Simulation summary

According to r2SCAN+rVV10 with HSE06 band edges, Cr on Al's site in Ba2CaAl2As4 (C2/m) has a unpaired electrons (charge +1) of 2, a unpaired electrons (charge 0) of 3 and a unpaired electrons (charge -1) of 4. At the PBE0 level, the complex formed by a C dopant on an O site and an O-site vacancy in bixbyite diindium trioxide (remark: C_O–v_O(+6) may not be converged) shows a metastable transition level above valence band (+7/+6) of 1.12 eV. According to r2SCAN+U, a (10-11)-oriented trigonal RuCoSrO6 surface (P312) (top layer 2 O, then Co, from the bulk band edges) has an electron affinity of 6.04 eV. At the r2SCAN+rVV10 level, a (2 0 1)-oriented triclinic IrTb6Br10 surface (P-1) (top layer TbBr3 (out of IrTb6Br10), then Tb5IrBr7 (out of IrTb6Br10) and IrTb6Br10) shows a tensile surface stress averaged over directions of 0.0 N/m. At the r²SCAN level, a (0001)-oriented trigonal Bi2AuPd surface (P-3m1) (top layer Bi, then Pd and, on the other side, top layer Au, then Bi) shows a mean surface energy of 0.82 J/m² and a mean tensile surface stress averaged over directions of 0.9 N/m. At the r²SCAN level, a (1 0 0)-oriented tetragonal NbGaSr2O6 surface (I4/m) (top layer 2 O, then Sr2GaNbO2) shows a filled surface states above valence top of 0.72 eV and a tensile surface stress averaged over directions of 0.2 N/m. At the r2SCAN+rVV10 with HSE06 band edges level, a Co dopant on a Cd site in orthorhombic Cd3SeS2 (Fdd2) (site 16b at 0.01 0.08 0.5, in the growth that favours it most) (remark: further charges may be stable) shows a formation energy with Fermi level at valence band top (charge +2) of 0.88 eV, a formation energy with Fermi level at valence band top (charge +1) of 0.10 eV, a formation energy with Fermi level at valence band top (charge 0) of 0.24 eV and a formation energy with Fermi level at valence band top (charge -1) of 2.60 eV. At the HSE06 level, the complex formed by a Ti dopant on a Hf site and an Y dopant on a Hf site in tetragonal hafnium(IV) silicate (I41/amd) (remark: shallow levels aren't counted) shows a highest stable charge of 1 e and a lowest stable charge of -3 e. At the r²SCAN level, a (0 1 0)-oriented monoclinic NbTi5C5 surface (C2/m) (top layer NbTi5C5, then NbTi5C5) shows a tensile surface stress averaged over directions of 3.2 N/m. According to r2SCAN with HSE06 band edges, a Mg interstitial in monoclinic Zn3MgO4 (Cm) (in the growth that favours it most) (remark: further charges may be stable) has a formation energy with Fermi level at valence band top (charge +2) of -1.85 eV, a formation energy with Fermi level at valence band top (charge +1) of 1.00 eV and a formation energy with Fermi level at valence band top (charge 0) of 4.02 eV. According to r2SCAN with HSE06 band edges, a F dopant on an O site in orthorhombic zinc selenite (Pnma) (site 8d at 0.19 0.08 0.37) has an emission width at 300 K (electron capture at charge +1) of 0.78 eV. At the r2SCAN+rVV10 with HSE06 band edges level, interstitial Bi in BiInS3 (Pnma) (in the growth that favours it most) (remark: further charges may be stable; From another starting structure this defect rearranged the whole cell, so a lower form exists, its energies are upper limits, and its levels may be wrong) shows a formation energy with Fermi level in mid gap of 0.65 eV. At the r2SCAN with HSE06 band edges level, a S-site vacancy in trigonal ZnMgSeS (P3m1) (in the growth that favours it most) (remark: further charges may be stable) shows a formation energy with Fermi level at valence band top (charge +2) of -1.92 eV and a formation energy with Fermi level at valence band top (charge 0) of 2.15 eV. At the r²SCAN level, the (101) surface of MgHfN2 (I41/amd) (ending in MgN over HfN) shows an outer atoms move out from slab middle (N) of -0.09 Å and an outer atoms move out from slab middle (Mg) of -0.15 Å. At the r2SCAN with HSE06 band edges level, monoclinic Sn9TiO20 (C2/m) (remark: only lower bounds) shows a p type limit above valence band of 0.83 eV and a n type limit below conduction band of -1.54 eV. At the r²SCAN level, Ca and Zr on each other's sites in Ca2Zr7O16 (R-3) (charge: 0) shows an energy to exchange two nearby atoms of 1.45 eV.